Calculated properties

* triclinic Ag$_{3}$(HSeO$_{4}$)(SeO$_{4}$) (P1): r2SCAN elastic shear modulus 8 GPa, E-modulus 22 GPa
* triclinic Cs$_{7}$(CN)Br$_{6}$ (P1): r2SCAN elastic shear modulus 7 GPa, E-modulus 18 GPa
* Ca2NiCoN2 (P42/mnm): PBEsol elastic shear modulus 61 GPa, E-modulus 155 GPa
* cubic ScAu$_{2}$Al (Fm-3m): r2SCAN elastic shear modulus 22.4 GPa, E-modulus 64 GPa
* CdFe4V2O12 (P63/mmc): r2SCAN+U elastic shear modulus 42 GPa, E-modulus 116 GPa
* hexagonal Hf$_{3}$Fe$_{2}$CuSn$_{3}$ (P-62m): PBEsol elastic shear modulus 66 GPa, E-modulus 170 GPa
* hexagonal MoTcP$_{2}$ (P-6m2): PBEsol elastic shear modulus 108 GPa, E-modulus 283 GPa
* Cu2SiO4 (R-3): r2SCAN+U elastic shear modulus 53 GPa, E-modulus 137 GPa
* tetragonal Mn$_{2}$Co$_{4}$GeSi (P4/mmm): r2SCAN elastic shear modulus 119 GPa, E-modulus 303 GPa
* orthorhombic CaCo$_{2}$AlSi$_{2}$ (Cmcm): r2SCAN elastic shear modulus 91 GPa, E-modulus 218 GPa
* rhombohedral MgBe$_{6}$C$_{2}$N$_{2}$ (R-3m): r2SCAN elastic shear modulus 204 GPa, E-modulus 457 GPa
* cubic LiTiCoGe (F-43m): r2SCAN elastic shear modulus 99 GPa, E-modulus 243 GPa
* rhombohedral ScGaAl$_{2}$O$_{6}$ (R3): r2SCAN elastic shear modulus 112 GPa, E-modulus 287 GPa
* monoclinic NiFeHTeO$_{6}$ (P2$_{1}$): r2SCAN+U elastic shear modulus 80 GPa, E-modulus 205 GPa
* orthorhombic Tl$_{2}$TeO$_{6}$ (Pbcn): r2SCAN+rVV10 elastic shear modulus 42 GPa, E-modulus 114 GPa
* orthorhombic Ba$_{2}$Fe$_{2}$O$_{5}$ (Ama2): r2SCAN elastic shear modulus 46 GPa, E-modulus 118 GPa